Simulation summary

Task: estimate the r2SCAN result for tetragonal La4MgIn3 (#139).
Answer: real part of the dielectric constant at a wavelength of 633 nm -0.66 and imaginary relative permittivity (2nk) at 633 nm 21

Q: What does r²SCAN+U give for NaCr3O8 (C2/m)?
A: The net spin moment is 0.00 Bohr magnetons per atom.

Task: estimate the r²SCAN+rVV10 result for orthorhombic Sr3TaP3O (#62).
Answer: O NQCC (absolute value) 0.264 MHz and O NQR frequency ν_NQR (highest line) 0.079 MHz

Q: What does r2SCAN give for hexagonal MgPtGa (#194)?
A: The ħω_p (intraband, unscreened) is 7.37 eV, the smallest principal value of unscreened ħω_p is 6.82 eV, the lowest plasmon frequency is 15.19 eV, the plasmonic figure of merit −ε′/ε″ at 633 nm is 1.5, the solar energy absorption of an opaque layer is 25 % and the T_vis of a 10 nm film is 38 %.

Task: estimate the r²SCAN+U result for La2NiTiO6 (P21/c).
Answer: Ti 3d orbital occupancy per atom 1.9, normalized first moment of the occupied Ti 3d projected density of states about the VBM -3.17 eV, O 2p orbital occupancy per atom 4.9 and normalized first moment of the occupied O 2p projected density of states about the VBM -2.27 eV

Q: What does r²SCAN+rVV10 give for monoclinic KCdPS4 (#11)?
A: The formation energy per atom is -0.79 eV/atom.

Q: What does r²SCAN+rVV10 give for Ba3GeI2 (Fddd)?
A: The electron effective mass me* along the b direction is 0.40 mₑ, the conduction-band effective mass along a is 0.43 mₑ and the electron effective mass along the c axis is 0.48 mₑ.

Q: What does r2SCAN give for tetragonal LaRh2IrB (#123)?
A: The ħω_p (intraband, unscreened) is 4.01 eV, the smallest principal value of unscreened ħω_p is 3.94 eV, the lowest plasmon frequency is 13.69 eV, the solar energy absorption of an opaque layer is 49 %, the T_vis of a 10 nm film is 20 % and the hyperbolic bandwidth is 0.00 eV.